{"compound": "amorphous In-Ga-Zn oxide (In:Ga:Zn = 2:3:1)", "system": "hydroxyl's O at interstitial H (charge -1; with two electrons trapped on metals)", "method": "r2SCAN ΔSCF", "remark": "a learned potential made the glass; without the cell's charged background, about 0.2 eV higher per unit of positive charge; some sites may ionize in a larger cell; some sites aren't minima in HSE06; some sites include a lasting rearrangement of the glass; most sites are probably less stable than at charge +1", "core-level O 1s binding-energy shift (relative to its element's mean in the defect-free film, mean over 34 sites) [eV]": 0.91, "core-level O 1s binding-energy shift (relative to its element's mean in the defect-free film, lowest of 34 sites) [eV]": -0.06, "core-level O 1s binding-energy shift (relative to its element's mean in the defect-free film, highest of 34 sites) [eV]": 2.27, "core-level O 1s binding-energy shift (relative to its element's mean in the defect-free film, mean over the 3 sites where it's bonded to 2 Ga) [eV]": 1.25, "core-level O 1s binding-energy shift (relative to its element's mean in the defect-free film, mean over the 6 sites where it's bonded to 2 In and 1 Ga) [eV]": 1.42, "core-level O 1s binding-energy shift (relative to its element's mean in the defect-free film, mean over the 4 sites where it's bonded to 2 In and 1 Zn) [eV]": 0.65}
{"compound": "low-density amorphous InGaZnO₄ (4.75 g/cm³)", "system": "H atom (neighbours In at 1.84 Å (which has 4 O), Zn at 1.85 Å (4 O); nearest O at 2.60 and 2.61 Å) at an O vacancy holding one H (charge 0; as H on metal; the missing O was bonded to 2 In and 1 Zn; nearest metals In at 2.1 Å, Zn at 2.5 Å, In at 2.5 Å, Zn at 2.6 Å and Zn at 3.7 Å)", "method": "r2SCAN", "remark": "not checked against measurements; a learned potential made the glass; this form is never the stable one in HSE06", "isotropic ¹H hyperfine coupling [MHz]": 44.7, "principal ¹H hyperfine value (smallest in size) [MHz]": 40.6, "principal ¹H hyperfine value (middle in size) [MHz]": 41.2, "principal ¹H hyperfine value (largest in size) [MHz]": 52.4}